Simulation summary

Si: the Si(001) surface with 1 C, 3 O and 2 H added, structure d3628c / r2SCAN / E − E_start: -0.64 eV
HfO2: monoclinic HfO2 with 1 C and 2 F added, structure 7cd82e / r2SCAN / E − E_start: -0.69 eV
SiC: 4H-SiC with 3 Si added and 2 C removed, structure 2a9c57 / PBEsol / E − E_start: -2.44 eV